With DFT (r2SCAN), we obtain for Cu substituting for Mn in MnFeCo2Ni4 [P-4m2] (1 in 4) a substitution energy of 1.00 eV.
With DFT (r2SCAN), we obtain for GaAlBaSe4 [Ama2] a mean electron mass of 0.46 electron masses.